[HSE06 on r²SCAN geometries] amorphous oxide of In and Ga in the atomic ratio 1:5, Ga atom (bonded to 5 O at 1.85 to 2.12 Å), pristine, quenched model 3 (remark: such values missed their lab check; a learned potential made the glass; the sign means little, as η is near 1): quadrupole coupling C_Q of ⁷¹Ga = 16.9 MHz
[r2SCAN] amorphous oxide of Ga and Zn in the atomic ratio 5:1, Ga atom (bonded to 6 O at 1.89 to 2.13 Å), pristine, quenched model 7 (remark: such values missed their lab check; a learned potential made the glass): quadrupole coupling C_Q of ⁷¹Ga = -22.3 MHz, field-gradient asymmetry η = 0.59